crystal & case & theory & remark & result \\
\hline
low-density a-InGaZnO4 model with ρ = 4.75 g·cm⁻³ & Zn atom (bonded to 4 O at 1.85 to 2.03 Å), pristine structure from quench run 7 & LAK on r²SCAN geometries & such values missed their lab check; a learned potential made the glass & ⁶⁷Zn quadrupolar coupling constant C_Q -28.7 MHz \\
amorphous indium zinc oxide with an atomic In:Zn ratio of 1:3 & Zn atom (bonded to 4 O; 3.83 Å from the defect) at an O vacancy (charge +2; the missing O was bonded to 2 In and 1 Zn; nearest metals In at 2.3 Å, Zn at 2.3 Å, In at 2.7 Å, Zn at 2.8 Å and Zn at 2.9 Å) & HSE06 on r²SCAN geometries & such values missed their lab check; a learned potential made the glass; the sign means little, as η is near 1 & ⁶⁷Zn quadrupolar coupling constant C_Q 18.9 MHz \\
amorphous In-Ga-Zn-O (In:Ga:Zn = 1:1:2) & Zn atom (neighbours O at 1.87, 1.89 and 1.94 Å; nearest metal Ga at 2.94 Å; 2.23 Å from the defect) at interstitial H (charge +1; as a hydroxyl; nearest metals Zn at 2.2 Å, Zn at 2.5 Å, In at 2.6 Å, In at 2.8 Å and In at 2.8 Å) & HSE06 on r²SCAN geometries & such values missed their lab check; a learned potential made the glass & ⁶⁷Zn quadrupolar coupling constant C_Q 50.6 MHz; EFG tensor asymmetry 0.38 \\
amorphous In-Ga-Zn-O (In:Ga:Zn = 1:3:6) & Zn atom (bonded to 5 O; 3.93 Å from the defect) at an O vacancy (charge 0; the missing O was bonded to 2 Ga and 2 Zn; nearest metals Ga at 1.4 Å, Ga at 1.6 Å, Zn at 2.1 Å, Zn at 2.5 Å and Zn at 3.3 Å) & LAK on r²SCAN geometries & such values missed their lab check; a learned potential made the glass & ⁶⁷Zn quadrupolar coupling constant C_Q -20.4 MHz \\
amorphous In-Ga-Zn oxide (In:Ga:Zn = 1:1:4) & Zn atom (bonded to 4 O at 1.91 to 2.02 Å), defect-free, quenched sample 1 & LAK on r²SCAN geometries & such values missed their lab check; a learned potential made the glass & ⁶⁷Zn quadrupolar coupling constant C_Q 14.9 MHz \\
amorphous gallium zinc oxide with an atomic Ga:Zn ratio of 1:5 & Zn atom (bonded to 4 O; 3.27 Å from the defect) at interstitial H (charge -1; as H on metal; nearest metals Zn at 1.7 Å, Zn at 1.8 Å, Zn at 2.6 Å, Zn at 3.3 Å and Zn at 3.3 Å) & HSE06 on r²SCAN geometries & such values missed their lab check; a learned potential made the glass; usually not the lowest form at this charge; the sign means little, as η is near 1 & ⁶⁷Zn quadrupolar coupling constant C_Q -27.1 MHz \\